SiCl4_ad on the mixed Co–Si termination of CoSi(100) already covered by Si adatoms at an areal density of 13.7 nm⁻², 1.17 nm² cell
functional: optB88-vdW//rev-vdW-DF2
remark: the same calculation in rev-vdW-DF2 missed its lab check on clean surfaces; it binds differently on the clean surface
adsorption energy difference from the bare surface (positive if weaker): 0.16 eV

(CH3)2NNH2 adsorbed on the Ir(111) surface precovered with 7.8 × 10^14 NH/cm², 1.03 nm² cell
functional: RPBE//rev-vdW-DF2
remark: the same calculation in rev-vdW-DF2 missed its lab check on clean surfaces; the layer has a lower arrangement that the search missed; it binds differently on the clean surface
adsorption energy difference from the bare surface (positive if weaker): 0.39 eV

Ru(dmpd)2 adsorbed on Ru(10-15) precovered with 5.9 O per nm², 1.69 nm² cell, dmpd: 2,4-dimethylpentadienyl
functional: rev-vdW-DF2
remark: this method missed its lab check on clean surfaces; the layer rearranges into a higher form than its reference, and a lower one may exist; an adsorbed state may be short-lived; the search may have missed a lower arrangement of the layer; it binds differently on the clean surface
adsorption energy difference from the bare surface (positive if weaker): 1.93 eV

SiHI3 adsorbate on delta-Ni2Si(100) indexed with b < a < c, Ni termination, precovered with Si at 15.3 nm⁻², 1.05 nm² cell
functional: RPBE//rev-vdW-DF2
remark: the same calculation in rev-vdW-DF2 missed its lab check on clean surfaces; an adsorbed state may be short-lived; it may split as it lands; the clean surface was searched harder than the layer; it binds differently on the clean surface
adsorption energy difference from the bare surface (positive if weaker): 1.46 eV

CH2 adsorbed on the Mo(110) surface precovered with 2.9 × 10^14 (CH3)3CN/cm², 1.75 nm² cell
functional: r²SCAN+rVV10//rev-vdW-DF2
remark: the same calculation in rev-vdW-DF2 missed its lab check on clean surfaces; the clean surface's cell may differ in width
adsorption energy difference from the bare surface (positive if weaker): 0.17 eV

SiHCl3 adsorbed on Si-terminated tetragonal MoSi2(112) precovered with 19.4 Mo per nm², 1.24 nm² cell
functional: RPBE//rev-vdW-DF2
remark: the same calculation in rev-vdW-DF2 missed its lab check on clean surfaces; an adsorbed state may be short-lived; it may split as it lands; it binds differently on the clean surface
adsorption energy difference from the bare surface (positive if weaker): -0.43 eV

MoF5 adsorbate on Si-terminated Mo3Si(110) bearing 7.4 Cl atoms nm⁻², 1.35 nm² cell
functional: optB88-vdW//rev-vdW-DF2
remark: the same calculation in rev-vdW-DF2 missed its lab check on clean surfaces; the layer rearranges into a higher form than its reference, and a lower one may exist; it may split as it lands; an adsorbed state may be short-lived
adsorption energy difference from the bare surface (positive if weaker): 1.76 eV

O2 on Rh(111) precovered with C5HF6O2 (hfac) at 1.3 per nm², 1.57 nm² cell, hfac: hexafluoroacetylacetonate
functional: rev-vdW-DF2
remark: this method missed its lab check on clean surfaces; an adsorbed state may be short-lived; the clean surface's cell may differ in width
adsorption energy difference from the bare surface (positive if weaker): -0.01 eV